Compound, Symmetry, Functional, Equilibrium volume V0 within the random phase approximation (RPA) [A^3/atom]
NaGaTe2, I4/mcm, the RPA on the volume (on PBEsol's orbitals), 28.11